Calculated properties

| Formula | Symmetry | Theory | Remark | Excess enthalpy over a mechanical mixture of Pn3̄m Cu₂O and Pn3̄m Ag₂O [meV atom⁻¹] |
|---|---|---|---|---|
| CuAgO | Cmme | DFT (PBE) | doubtful: the cell and its end members may not have kept one structure | -26.29 |